Simulation summary

| Crystal | Symmetry | Functional | Volume [Å³ per atom] |
|---|---|---|---|
| SnTi2O6 | C2 | DFT (PBEsol) | 18.8 |